orthorhombic MoTi8Sb2 (Immm, #71) by DFT (r2SCAN) -> electrons per atom (filled shells, Sb 5p) 3.8, band centre from the Fermi level (filled shells, Sb 5p) -4.23 eV
hexagonal Co6LaGe6 (P6/mmm, #191) by DFT (r2SCAN) -> electrons per atom (filled shells, Ge 4s) 1.4, band centre from the Fermi level (filled shells, Ge 4s) -9.09 eV, electrons per atom (filled shells, Ge 4p) 2.8, band centre from the Fermi level (filled shells, Ge 4p) -3.99 eV
Rb2NaZnAs2 (Ibam) by r²SCAN+rVV10 -> nearest neighbours (Zn–As) 2.56 Å, nearest neighbours (Na–As) 2.93 Å, nearest neighbours (Rb–As) 3.42 Å
Ga8As7N (F-43m) by DFT (r2SCAN) -> permittivity at 633 nm (ε1) 12, permittivity at 633 nm (ε2) 2.9
Hf2CrAl3 (R-3m) by DFT (r2SCAN) -> nearest neighbours (Cr–Al) 2.61 Å, nearest neighbours (Hf–Al) 3.02 Å
monoclinic Pa2Li3KSe6 (C2/m, #12) by r²SCAN+rVV10 -> sizes of spin moments (with spin-orbit coupling, Pa) 0.85 μB
monoclinic UThBa2S6 (P2_1/c, #14) by r²SCAN+rVV10 -> mean Bader basin volume (Ba) 27.6 Å³, mean Bader basin volume (Th) 20.6 Å³, mean Bader basin volume (U) 19.5 Å³, mean Bader basin volume (S) 32.2 Å³
hexagonal Ti4C2PS (P-6m2, #187) by DFT (r2SCAN) -> mean Bader charge (Ti) 1.65 e, mean Bader charge (C) -1.99 e, mean Bader charge (P) -1.33 e, mean Bader charge (S) -1.29 e